sodium strontium oxide Na2SrO2 in P-3m1 by mBEEF -> formation energy from the elements -2.03 eV/atom
scandium gallium nitride Sc6Ga2N in Fm-3m by PBEsol -> DOS near EF (about ±0.2 eV) 0.817 states/eV per atom, G_VRH 58.80 GPa, modulus of elasticity (Hill average) 143.5 GPa, elastic stiffness constant C11 148.4 GPa, elastic stiffness constant C12 54.05 GPa, elastic stiffness constant C44 68.10 GPa
zincblende cadmium oxide by PBEsol -> lattice thermal conductivity at 300 K, averaged over x, y and z 15.60 W/m-K, κl,avg (300 K, no isotope scattering) 16.20 W/m-K
Ba5Sb4O15 in P-3m1 by r²SCAN -> V/N 14.4 Å³/atom
Zr3S5Se in Cm by HSEsol -> calculated Eg 1.44 eV
AgAl2AsSe2 in I-4m2 by PBEsol -> bulk elastic modulus 65 GPa
intermetallic Pt3AuAl8 in Pm-3m by rMS-RPBEl -> DOS near EF (about ±0.4 eV) 0.363 states/eV per atom
ordered Hf0.5Zr0.5O2 in Pc, ε_biax = -0.5% in the (001) plane by DSH+SOC -> calculated Eg 6.64 eV